DFT results

- monoclinic HfO2 (P21/c), Cu on Hf's site, in its lowest form at each charge: r²SCAN (remark: the spin is unsure; the supercell may bias an open shell's anisotropy; not checked against measurements) lowest principal value of the elastic dipole (positive if it expands the crystal) (charge -1, Fermi level at the valence band top) -9.4 eV, middle principal value of the elastic dipole (positive if it expands the crystal) (charge -1, Fermi level at the valence band top) -2.0 eV, highest principal value of the elastic dipole (positive if it expands the crystal) (charge -1, Fermi level at the valence band top) 2.4 eV
- amorphous phase of In-Ga-Zn-O with 1:2:1 cation stoichiometry, In atom (with a share of the trapped electrons; neighbours O at 2.09, 2.18, 2.24, 2.33 and 2.39 Å; nearest metal Ga at 2.59 Å; 1.96 Å from the defect) at an O vacancy (charge 0; the missing O was bonded to 1 In, 1 Ga and 1 Zn; nearest metals Ga at 1.6 Å, Zn at 1.8 Å, In at 2.0 Å, Zn at 3.4 Å and Ga at 3.5 Å): LAK ΔSCF on r²SCAN geometries (remark: not checked against measurements; a learned potential made the glass) core-level In 3d binding-energy shift (relative to its element's mean in the defect-free film) -0.09 eV
- crystalline germanium (Fd-3m) with 2.0×10²⁰ cm⁻³ of antimony impurities occupying 0.463% of the lattice sites, periodic charge-neutral doping, pristine r2SCAN lattice constants, SOC not included, using the L-valley conduction band edge: TASK on r²SCAN geometries (remark: not checked against measurements) shift of the valence band edge on doping (aligned at the host's cores) -0.018 eV, spectral weight kept by the valence band edge 100 %, share of the valence band edge on Sb 0.6 %, shift of the conduction band edge on doping (aligned at the host's cores) -0.024 eV, spectral weight kept by the conduction band edge 100 %, share of the conduction band edge on Sb 1.0 %
- TiN(111) ending in a complete oxygen layer at the would-be nitrogen sites, with every third O atom bonded to H, reaction OH* + Hacac → acac* + H2O (Hacac = acetylacetone (enol)), 0.93 nm² surface unit cell: rev-vdW-DF2//r²SCAN+rVV10 (remark: not checked against measurements) reaction energy (from the separated reactants to the adsorbed products) 0.07 eV, reaction energy (from the separated reactants to the separated products) 0.85 eV, desorption energy of the gaseous product 0.77 eV
- C15 LaRh2 (Fd-3m), DFT-r2SCAN optimised crystal structure: r²SCAN mean Fermi velocity 4.87 ×10⁵ m/s
- isolated Zn atom dissolved in low-density a-SiO2, q = 0, ensemble mean over amorphous models, lowest-energy site in each: r²SCAN (remark: not checked against measurements; the glass is a bond-switching model) solution energy (against bulk Zn) 1.36 eV, solution energy (against a free Zn atom) -0.12 eV
- CNH on the Si-terminated (110) surface of Mo5Si3: optB88-vdW//rev-vdW-DF2 (remark: the same calculation in rev-vdW-DF2 missed its lab check) formation energy (against CH4(g), NH3(g) and H2(g)) 1.75 eV
- zinc blende ZnO doped with 50% Be on the cation sites, cell and ions relaxed to zero stress, single Zn24Be24O48 SQS cell: r²SCAN+rVV10 volume per cation site 17.99 Å³
- Si-terminated ZrSi2(021) slab with P substituted at one Si site 5.3 Å below the surface, axes c < a < b: rev-vdW-DF2 height of P above the clean surface's top atoms -5.27 Å, displacement of P from the lattice site 0.02 Å, distance from P to the nearest Si 2.61 Å, distance from P to the nearest Zr 2.76 Å, Bader charge of P -0.99 e, largest displacement of a host atom 0.05 Å
- CsCl-type LiAg (Pm-3m), (110) top surface, current along [001], single crystal with fully diffuse surfaces: r²SCAN + a Boltzmann size-effect model (remark: not checked against measurements; its bulk resistivity comes from a calculation that missed its lab check) thin-film resistivity at 295 K (5 nm thick) 13.0 μΩ cm, thin-film resistivity at 295 K (10 nm thick) 10.5 μΩ cm, thin-film resistivity at 295 K (20 nm thick) 9.04 μΩ cm
- AlNi (Pm-3m), Ni excess of 0.2 at.%: PBEsol + transition-state theory with r²SCAN vibrations (remark: the same calculation in r2SCAN missed its lab check on diffusion in compounds; a lower path may exist) Arrhenius activation energy at 300 °C of the net-transport (not tracer) diffusivity of Al 2.91 eV, log10 of the net-transport (not tracer) diffusivity of Al in cm²/s at 100 °C -41.2, log10 of the net-transport (not tracer) diffusivity of Al in cm²/s at 300 °C -27.5, log10 of the net-transport (not tracer) diffusivity of Al in cm²/s at 400 °C -23.7
- interstitial H atom beneath the IrSi(011) surface with Si termination, axes b < a < c, the most weakly bound atom of an adsorbed layer of 10.2 H atoms/nm² (8 per cell), with the others left on the surface, most stable site 2.15 to 4.3 Å deep: RPBE on rescaled rev-vdW-DF2 geometries (remark: the same calculation in rev-vdW-DF2 missed its lab check on pure metals; a whole plane shifted sideways, so it may depend on the slab's size) energy relative to H on the surface 1.35 eV
- dangling bond of a carbon antisite (top-layer silicon site, bonded to three carbon atoms) near the polar-face 4H-SiC–SiO2 interface of model 4, 0.9 Å into the 4H-SiC from interface 1, the Si face, (0001), of 4H-SiC against SiO2, total charge 0, reaction: C-H + H2O → C-OH + H2: r²SCAN + transition-state theory with a kT/h prefactor (remark: one path at one site in one model; not checked against measurements) log10 of the zero-point-corrected forward rate per second (at 125 °C) -43.9, log10 of the zero-point-corrected forward rate per second (at 400 °C) -20.4
- unimolecular decomposition HfF2(NH2)⁻ → F⁻ + HfF(NH2) in vacuum: ωB97M-V//ωB97X-D3(BJ) (remark: not checked against measurements; the spin-orbit correction may lower a closed shell slightly too much) dissociation energy at 0 K 4.10 eV
- thermal ALD cycle MoF6 / purge / NH3 / purge for Mo on Mo(321), doses: 10 Pa for 2 s then 100 Pa for 10 s, with 5 s purges: a mean-field microkinetic model on rev-vdW-DF2 (worse than guessing on published processes) (remark: this model missed its lab check; every site acts as a step edge in the model; saturation is unsure, as dense layers rebuild the surface; no growth of Mo, with solid MoN favoured; that may be false, as this functional puts deposition too far uphill) net Mo growth per cycle (100 °C) 0.00 atoms/nm², net Mo growth per cycle (200 °C) 0.00 atoms/nm²
- amorphous Al2O3 surface bearing 7.2 OH groups per nm², reaction Mo(MeCp)(CO)2(NO) → Mo(MeCp)(CO)(NO)* + CO (Mo(MeCp)(CO)2(NO) = dicarbonyl(methylcyclopentadienyl)(nitrosyl)molybdenum) at a full inhibitor layer of bis(dimethylamino)dimethylsilane (bound by SiMe2(NMe2)2 + H* → SiC4H12N* + C2H7N; 1.8 per nm²), less one molecule per cell,, 1.11 nm² surface unit cell: r²SCAN+rVV10 (remark: an unconfirmed saddle; one patch of a glass that a learned potential made; the slab has a lower form) reacting Mo-O distance at the transition state 2.22 Å, reacting Mo-C distance at the transition state 2.37 Å